Q: What does r²SCAN+SOC give for a (110)-oriented tetragonal Pt1 Rh4 Ti5 surface in P4/mmm, tetragonal (4.1 Å thick film) (remark: doubtful: it includes the strain energy of another functional's geometry)?
A: The γ_surf is 2.01 J/m2.

Q: What does PBEsol give for a (110)-oriented cubic Ta1 Ti1 W2 surface in F-43m, cubic (6.7 Å thick film)?
A: The γ_surf is 2.86 J/m2.

Task: estimate the r2SCAN result for the (010) surface of Hf2Se3 in C2/c (5.6 Å film).
Answer: γ_surf 0.75 J/m2

Task: estimate the HISS result for the (010) surface of YScO4 in Cm (3.5 Å film) (remark: doubtful: it includes the strain energy of another functional's geometry).
Answer: γ_surf 1.23 J/m2

Q: What does PBEsol give for a (100)-oriented tetragonal Cl1 N1 U1 surface in P4/nmm, tetragonal (3.8 Å thick film)?
A: The γ_surf is 0.68 J/m2.

Q: What does HSE06 give for a (010)-oriented monoclinic As2 Ba2 Pt1 surface in C2/m, monoclinic (8.5 Å thick film) (remark: doubtful: it includes the strain energy of another functional's geometry)?
A: The γ_surf is 0.68 J/m2.

Task: estimate the r2SCAN result for a (11-20)-oriented rhombohedral Ca1 O3 Ru1 surface in R-3c, rhombohedral (8.2 Å thick film) (remark: doubtful).
Answer: γ_surf 1.32 J/m2

Task: estimate the r²SCAN+rVV10 result for a (101)-oriented tetragonal Ba1 Ca1 Pb1 surface in P4/nmm, tetragonal (4.4 Å thick film).
Answer: γ_surf 0.60 J/m2

Task: estimate the HSE12s result for a (110)-oriented tetragonal Ca1 Sr3 Zn2 surface in P4/mmm, tetragonal (8.2 Å thick film) (remark: doubtful: it includes the strain energy of another functional's geometry).
Answer: γ_surf 0.47 J/m2

Task: estimate the HISS result for the (010) surface of Cd3Se2Te in Imm2 (13.2 Å film) (remark: doubtful: it includes the strain energy of another functional's geometry).
Answer: γ_surf 0.36 J/m2

Task: estimate the PBEsol result for a (10-11)-oriented rhombohedral Hf5 N4 surface in R-3m, rhombohedral (8.2 Å thick film) (remark: doubtful: the cells may differ in a second way, such as a distortion that only some of them made, so their differences needn't come from the stated change).
Answer: γ_surf 2.34 J/m2

Task: estimate the SevenNet-0 (machine-learned potential) result for a (001)-oriented orthorhombic Co1 Ge1 Hf1 surface in Pnma, orthorhombic (10.7 Å thick film).
Answer: γ_surf 1.94 J/m2